Computed values

Crystal & Symmetry & Method & Average volume per atom [Å^3/atom] \\
\hline
Cu3AsSe4 & Pmn21 & DFT-r2SCAN & 21 \\
Pt$_{3}$Sr$_{2}$ & R$\bar{3}$m & DFT-r2SCAN & 23 \\